Calculated properties

Task: estimate the SevenNet-l3i5 (machine-learned potential) result for Co8NbTi3 (No. 160).
Answer: lowest zone-centre optic mode frequency (negative when imaginary) 49.03 cm⁻¹

Task: estimate the PBEsol result for Ru2TaTi (No. 123).
Answer: bulk modulus K 251 GPa

Task: estimate the PBE result for CdMg2O3 (No. 8).
Answer: volumetric mass density 4.218 g/cm3, average distance from each atom to its closest neighbor 2.024 Å, lattice parameter along the a axis 12.44 Å, unit-cell parameter b 3.389 Å, unit-cell edge length c 8.075 Å and interaxial angle β in the conventional cell 104.7 °

Q: What does PBE give for HfTiSi2 (Pmn21)?
A: The lattice parameter along the a axis is 3.716 Å, the unit-cell parameter b is 6.715 Å, the unit-cell edge length c is 5.144 Å, the volumetric mass density is 7.311 g/cm3, the average distance from each atom to its closest neighbor is 2.534 Å and the shortest Ti–neighbor distance in the first coordination shell is 2.584 Å.

Task: estimate the PBE0 result for tetragonal PbTiO3 (P4mm) (-1.5% uniaxial strain along [001]).
Answer: calculated min. direct gap 4.642 eV

Q: What does PBE+D3(BJ) give for AlAs3Ga2 (No. 44) (+0.75% (001) biaxial strain)?
A: The calculated min. direct gap is 0.845 eV.

Q: What does PBE give for KMgP (No. 129) (-3% (110) biaxial strain)?
A: The elastic strain energy is 10.70 meV per atom and the direction-averaged in-plane stress σip (positive for tension) is -2.371 GPa.

Task: estimate the PBEsol result for Ta3SiC4 (P-43m).
Answer: mean density of states in a window of roughly ±0.2 eV centred on EF 0.545 states/eV per atom

Task: estimate the r2SCAN result for CdGeSTe (No. 160).
Answer: average volume per atom 25 Å³ per atom

Task: estimate the r2SCAN result for IrMoNi2Si4 (No. 6) (fixed IrCoNi2Si4 cell).
Answer: calculated energy gap 0.0 eV

Task: estimate the PBEsol result for a free-standing 2D crystal of GeSb2SeTe3 (biaxial in-plane strain ε = +1.5%).
Answer: average distance from each atom to its closest neighbor 2.933 Å, thickness excluding van der Waals radii 10.49 Å, shortest Te–neighbor distance in the first coordination shell 2.804 Å and d_max from Te to its first coordination shell 3.202 Å

Q: What does PET-OMAD-S (machine-learned potential) give for P2S3Ti3 (No. 189)?
A: The lowest zone-centre optic mode frequency (negative when imaginary) is -39.33 cm⁻¹.

Task: estimate the LDA result for Au3Ga (No. 221).
Answer: average volume per atom 17 Å³ per atom

Q: What does PBE give for Ge3PbSi2 (No. 156) (+2.25% (0001) biaxial strain)?
A: The lattice parameter along the a axis is 4.219 Å, the unit-cell edge length c is 10.21 Å, the volumetric mass density is 5.077 g/cm3, the average distance from each atom to its closest neighbor is 2.492 Å, the shortest Si–neighbor distance in the first coordination shell is 2.419 Å and the d_max from Si to its first coordination shell is 2.544 Å.

Task: estimate the SevenNet-l3i5 (machine-learned potential) result for As2GaIn2P (No. 156) (under uniaxial strain of +2% in the [0001] direction) (remark: without LO-TO splitting).
Answer: maximum zone-center phonon frequency (no LO-TO splitting) 324 cm⁻¹

Q: What does PBEsol give for InN2Sc (No. 141)?
A: The ΔHf is -0.9 eV/atom.